DFT results

Calculations on an O atom (neighbours Ga at 1.92 Å (which has 4 O), Zn at 1.97 Å (4 O), In at 2.13 Å (5 O), Zn at 2.25 Å (5 O); 2.48 Å from the defect) at an O vacancy (charge 0; the missing O was bonded to 3 In and 1 Ga; nearest metals Ga at 1.8 Å, In at 2.0 Å, In at 2.3 Å, In at 2.6 Å and Ga at 3.6 Å) in glassy InGaZnO₄ (broadening of 1 eV, energy axis shifted so the ZnO peak matches experiment) with r2SCAN with half a core hole (remark: such values missed their lab check; a learned potential made the glass; it may ionize in a larger cell) yield an onset energy of the oxygen K-edge NEXAFS spectrum at the 0.25 Mb level of 531.31 eV, a centroid energy of the O K-edge absorption spectrum between 528 and 548 eV of 538.73 eV, an O K-edge XANES peak energy (peak 1 of 3) of 532.3 eV, an energy position of oxygen K-edge XANES peak 2 of 3 of 534.5 eV and an O K-edge XANES peak position (peak 3 of 3) of 541.0 eV.